DFT results

CuNiGaF6 in P321 was studied in PBE+U, where its net magnetic moment μ equals 0.22 μB/atom.